{"compound": "CrMoCN", "space_group": "P3m1", "system": "+1% biaxial strain parallel to (0001)", "method": "DFT (PBEsol)", "total magnetic moment per atom [Bohr magnetons per atom]": 0.2}